Zn3Au2Y3 [Cmcm, orthorhombic] by PET-OMAD-S (machine-learned potential) -> energy of formation -0.60 eV/atom
YMg2Sr [P4/mmm, tetragonal] by r2SCAN+SOC -> energy of formation -0.07 eV/atom
Ru6Ta3Mo3Ni4 [Fmm2] by N12 (remark: doubtful: it includes the strain energy of another functional's geometry) -> energy of formation 0.00 eV/atom
Ni2PTe2 [P63/mmc, hexagonal], two-dimensional structure, 1-layer by r2SCAN+rVV10 -> energy of formation -0.22 eV/atom
Ni2PdB [Cmcm, orthorhombic] by optB88-vdW (remark: doubtful: it includes the strain energy of another functional's geometry) -> energy of formation -0.20 eV/atom
PtNbGe [P-6m2, hexagonal] by SevenNet-l3i5 (machine-learned potential) -> energy of formation -0.44 eV/atom
La3InGe [Fmmm] by MACE-MPA-0 (machine-learned potential) -> energy of formation -0.60 eV/atom
IrMn5 [P-62m, hexagonal] by DFT-LDA (remark: doubtful: it includes the strain energy of another functional's geometry) -> energy of formation -0.14 eV/atom
Cu4Pt5 [I4/mmm, tetragonal] by DFT (PBEsol) -> energy of formation -0.09 eV/atom
Zn2PBr [I-42d, tetragonal] by DFT (PBEsol) -> energy of formation -0.47 eV/atom
TaTiNb4Ge4 [P4/m] by PET-OMAD-S (machine-learned potential) -> energy of formation -0.55 eV/atom
Co2Mn3Te6 [R-3, rhombohedral] by DFT-LDA (remark: doubtful: it includes the strain energy of another functional's geometry) -> energy of formation -0.01 eV/atom